DFT results

Task: estimate the vdW-DF3-opt2 result for a neutral H interstitial defect in ordered W₀.₅Mo₀.₅S₀.₂₅Te₁.₇₅ (space group P1) (24-atom cell, μi = μi(pure element)).
Answer: formation energy 0.41 eV

Q: What does DFT (PBEsol) give for the (100) surface plane of Mo-Cr-Rh compound MoCr₃Rh₄ (space group I4/mmm) (thickness t = 7.5 Å) (remark: not the ground state; doubtful)?
A: The density of states within about 0.2 eV of the Fermi level is 1.244 states/eV per atom and the largest spin moment on one atom is 3.021 μB.

Q: What does DFT (r2SCAN) give for the (110) surface plane of LiMgPtSb (lithium magnesium platinum antimonide) (space group F4̄3m) (thickness t = 6.9 Å)?
A: The surface energy is 0.51 J/m2.

Q: What does DFT-LDA give for a neutral Ga-on-S antisite (site 1 of 2) in Y4GaAsS2 (space group P2/m) (32-atom cell, from the pure elements) (remark: doubtful: it includes the strain energy of another functional's geometry)?
A: The formation energy is 3.71 eV.

Task: estimate the DFT-LDA result for the (010) surface plane of Ba₃MgGe₂ (barium magnesium germanide) (space group Ibam) (thickness t = 15.3 Å).
Answer: ionization potential 1.19 eV

Q: What does SevenNet-l3i5 (machine-learned potential) give for a neutral missing Zr atom (site 1 of 2) in ordered Hf₀.₆Zr₀.₄S₁.₈Se₀.₂ (space group P3m1) (45-atom cell, μi = μi(pure element)) (remark: doubtful: it includes the strain energy of another functional's geometry)?
A: The formation energy is 6.58 eV.

Task: estimate the DFT (r2SCAN) result for In₃NP₂ (space group P3m1).
Answer: lattice constant a 3.965 Å and lattice constant c 19.52 Å

Q: What does DFT (PBEsol) give for a Fe-on-Ru substitution in W-Mo-Ru-Ir compound WMoRuIr (space group Pmmm) (site fraction 1/8)?
A: The density of states within about 0.4 eV of the Fermi level is 0.780 states/eV per atom, the spin polarisation near the Fermi level is -4.46 %, the net spin moment of the cell is 1.236 μB and the largest spin moment on one atom is 1.345 μB.